monoclinic BaSrO₄ in C2/m, monoclinic, SL with (m, n) = (2, 2); GGA-PBEsol; mean distance from Sr to its 8 nearest neighbours 2.569 Å; mean distance from Ba to its 8 nearest neighbours 2.673 Å